Computed values

rhombohedral CdSn₃Se₄ (R3̄m, #166), (101̄0) surface, 6.0 Å thin film by vdW-DF3-opt1 -> electron affinity χ 4.77 eV
CaZnAsCl, Se_Cl defect in a sheet, 1 out of 8 by DFT (PBEsol) (remark: doubtful) -> E_vac − EF 4.99 eV
monoclinic Ca₇CuPt₂O₁₂ (C2, #5), Cl_O defect (site 3 of 6), 1 out of 24 by DFT (PBEsol) -> net spin magnetic moment per cell 1 μB, maximum local spin moment 0.535 μB
trigonal CsKNaP (P3̄m1, #164) by r2SCAN meta-GGA -> mean atomic volume 35.0 Å^3/atom
Ba4PtP, (001) film, about 10 Å thick (on the ordered crystal's own axes) by HSEsol -> E_vac − EF 2.34 eV
tetragonal TiTa₄C₄ (I4/m, #87) by PET-OMat-S (machine-learned potential) -> formation energy per atom -0.73 eV/atom
P2S5 (C2/c), Ge substituting for P, 1 in 8 by r²SCAN0 (remark: doubtful) -> calculated largest eigenvalue gap in the neighborhood of the Fermi level 2.002 eV
tetragonal Li₂InSbSe₄ (I4̄m2, #119) by r2SCAN meta-GGA -> electronic DOS in a window of about ±0.2 eV centered on the Fermi energy 0.079 states/eV per atom
AlSn₄, slab cut parallel to the (001) plane, approx. thickness 13 Å, Pb instead of the outermost Sn by SG4 -> E_vac − EF 3.76 eV
monoclinic Rb₃KZn₂Ge₂ (Pm, #6), Ba_Rb defect (site 3 of 3), 1 out of 12 by r2SCAN meta-GGA (remark: doubtful) -> net spin magnetic moment per cell 0.250 μB, maximum local spin moment 0.021 μB
Li2TlAsI6, (11-20) film, about 11 Å thick (on the ordered crystal's own axes), with Br for the outermost I by HSE12 (remark: doubtful: a label or description may not fit the structure that was computed) -> calculated E_gap 2.64 eV
monoclinic Y₄GeBi₂Te (P2/m, #10), neutral V_Bi defect (site 1 of 2), 32-atom cell, chemical potentials of the pure elements by DFT-LDA (remark: doubtful: it includes the strain energy of another functional's geometry) -> defect formation enthalpy ΔHf 3.27 eV
triclinic V₈GaC₄ (P1̄, #2) by DFT-LDA -> electronic DOS in a window of about ±0.4 eV centered on the Fermi energy 0.706 states/eV per atom
monoclinic Cu₂Ge₃O₈ (C2/m, #12) by r²SCAN+D3(BJ)-ATM (remark: not the ground state) -> net spin moment 0.15 Bohr magnetons per atom
trigonal Zn₄SSe₃ (P3m1, #156), neutral Zn_S defect, 32-atom cell, chemical potentials of the pure elements by HSE06 hybrid DFT (remark: doubtful: it includes the strain energy of another functional's geometry) -> defect formation enthalpy ΔHf 5.20 eV
tetragonal Y₃VPd₁₂ (P4/mmm, #123), neutral Y_Pd defect (site 2 of 5), supercell of 32 atoms by r2SCAN meta-GGA -> electronic DOS in a window of about ±0.4 eV centered on the Fermi energy 0.417 states/eV per atom, spin polarization near the Fermi level 27.60 %, net spin magnetic moment per cell 4.354 μB, maximum local spin moment 2.167 μB